First-principles data

Task: estimate the CHGNet 0.3.0+D3(BJ) (machine-learned potential) result for K6Si2O7 (P2_1/c, No. 14) (+4.5% biaxial strain in the (100) plane, other dimensions held).
Answer: strain energy 19.16 meV/atom and mean in-plane normal stress in the tension-positive convention 3.592 GPa

Q: What does mBJ give for ZnSnSi2O7 (C2, No. 5)?
A: The orientationally averaged effective hole mass (harmonic average) is 1.998 m_0.

Task: estimate the WC result for VPtSe4 (P2/m, No. 10).
Answer: DOS near E_F (about ±0.2 eV) 0.529 states/eV per atom, electron spin polarization in an energy window around E_F 59.17 % and highest spin moment of any atom 1.400 μB

Task: estimate the DFT-LDA result for Sn2NCl (R-3m).
Answer: elastic-constant Debye temperature T_D 229.4 K

Q: What does GGA-PBE give for GeHf3O8 (C2, No. 5)?
A: The Voigt–Reuss–Hill shear modulus is 15.70 GPa, the Young's modulus (Voigt–Reuss–Hill average) is 44.29 GPa, the Voigt-Reuss-Hill Poisson ratio ν_VRH is 0.411, the longitudinal acoustic velocity (polycrystalline average) is 5.351 km/s and the polycrystalline transverse sound velocity is 2.081 km/s.

Q: What does HSE give for ordered Zn0.5Hg0.5Se0.75Te0.25 (Pm, No. 6) (at 6 GPa)?
A: The calculated energy gap is 0.84 eV.

Task: estimate the rev-vdW-DF2 result for a 2D sheet of GST124 (GeSb2Te4).
Answer: formation enthalpy -0.06 eV/atom

Q: What does PET-OMat-S (machine-learned potential) give for PdCoNi2 (F-43m, No. 216)?
A: The formation enthalpy is 0.16 eV/atom.

Task: estimate the PBE+D3(BJ) result for WTaS3Te (P3m1, No. 156).
Answer: calculated density 8.348 g cm⁻³, average nearest-neighbor distance 2.491 Å, lattice parameter a 3.311 Å, lattice constant c 12.33 Å and average Ta-site bond length (6 nearest neighbors) 2.470 Å

Task: estimate the DFT-LDA result for tungsten(VI) oxide (WO3) (P-42_1m, No. 113) (remark: doubtful).
Answer: conduction-band effective mass 0.32 m_0
Measurements on WO3 (P21/c) find an electron mass of 0.9 m_e (298 K, approximate value).

Task: estimate the GGA-PBE result for HfSi3C4 (P3m1) (at 1.5 GPa).
Answer: V/N 11.8 Å³/atom

Q: What does PBE+D3(BJ) give for CdGeBr6 (R3) (remark: doubtful)?
A: The orientationally averaged effective hole mass (harmonic average) is 1.302 m_0.

Task: estimate the HSE06@PBE result for zinc metagermanate ilmenite.
Answer: calculated smallest direct gap 4.049 eV

Task: estimate the r²SCAN result for NaFeNb2O6 (P4/mmm, No. 123) (at 2.5 GPa).
Answer: DOS near E_F (about ±0.2 eV) 0.357 states/eV per atom, electron spin polarization in an energy window around E_F -58.73 % and highest spin moment of any atom 3.298 μB

Task: estimate the rSCAN result for Sn2TiS3Se3 (P3m1, No. 156).
Answer: orientationally averaged effective hole mass (harmonic average) 0.250 m_0

Q: What does GFN1-xTB (tight binding) give for Ge2SiC (P3m1, No. 156) (+3% biaxial strain in the (0001) plane, other dimensions held)?
A: The DOS near E_F (about ±0.2 eV) is 0.132 states/eV per atom, the strain energy is 19.10 meV/atom and the mean in-plane normal stress in the tension-positive convention is 5.108 GPa.

Q: What does PBE+D3(BJ) give for ordered CdS0.5Se0.5 (P3m1, No. 156)?
A: The lowest zone-center optical phonon frequency (negative if imaginary) is 19.69 1/cm.

Q: What does GGA-PBEsol give for In3Bi (Fm-3m, No. 225)?
A: The V/N is 27.5 Å³/atom.

Q: What does DFT-LDA give for AlSc3O6 (Cm, No. 8) (remark: doubtful: it includes the strain energy of another functional's geometry)?
A: The formation enthalpy is -3.66 eV/atom.

Task: estimate the Stillinger-Weber (force field) result for ZnHgSe2 (P-4m2).
Answer: lowest zone-center optical phonon frequency (negative if imaginary) 81.29 1/cm

Q: What does GGA-PBEsol give for ordered HgTe0.25Se0.75 (P-43m, No. 215) (+2% biaxial strain in the (001) plane)?
A: The V/N is 30.6 Å³/atom.

Q: What does GGA-PBE give for TiWN (P3m1, No. 156)?
A: The lattice parameter a is 3.006 Å, the lattice constant c is 4.707 Å, the calculated density is 11.08 g cm⁻³, the average nearest-neighbor distance is 2.095 Å, the minimum distance from Ti to its nearest neighbors is 2.077 Å and the longest Ti bond length in the first coordination shell is 2.077 Å.

Q: What does GGA-PBE give for TaWCo6 (P-6m2, No. 187) (-1% uniaxial strain along [0001])?
A: The DOS near E_F (about ±0.2 eV) is 0.912 states/eV per atom.

Q: What does GGA-PBE give for AuAg2Sn (P3m1, No. 156)?
A: The formation enthalpy is 0.06 eV/atom.

Q: What does DFT-LDA give for ordered MoAs0.75P0.25 (C2, No. 5) (+1% biaxial strain in the (100) plane)?
A: The lattice parameter a is 4.609 Å, the unit-cell parameter b is 11.46 Å, the lattice constant c is 4.681 Å, the calculated density is 8.590 g cm⁻³, the average nearest-neighbor distance is 2.478 Å and the minimum distance from Mo to its nearest neighbors is 2.464 Å.

Q: What does GGA-PBEsol give for InBP2 (R3m) (+2.4% biaxial strain in the (0001) plane, other dimensions held)?
A: The average nearest-neighbor distance is 2.141 Å, the minimum distance from P to its nearest neighbors is 1.943 Å and the longest P bond length in the first coordination shell is 2.228 Å.

Q: What does SCAN give for IrPd3 (P-6m2, No. 187) (at 6 GPa)?
A: The DOS at the Fermi level is 1.621 states/eV per atom.

Task: estimate the PBE0@PBE result for lithium bismuthate (LiBiO3) (R-3c, No. 167) (at 5 GPa).
Answer: calculated smallest direct gap 2.752 eV
As measured, LiBiO3 (Pccn) at ambient pressure has an optical gap of 1.7 eV (diffuse reflectance).

Q: What does r2SCAN+D3(BJ) give for cubic ruthenium(VIII) oxide (-1.2% biaxial strain in the (111) plane)?
A: The calculated smallest direct gap is 2.564 eV.

Q: What does MACE-MPA-0 (machine-learned potential) give for ordered Hg0.5Cd0.5Se (P3m1, No. 156)?
A: The lowest zone-center optical phonon frequency (negative if imaginary) is 28.63 1/cm.

Q: What does GGA-PBEsol give for CuGaSTe (Aem2)?
A: The V/N is 22.6 Å³/atom.

Task: estimate the MACE-MPA-0 (machine-learned potential) result for B2AlP2Sb (P3m1).
Answer: formation enthalpy -0.01 eV/atom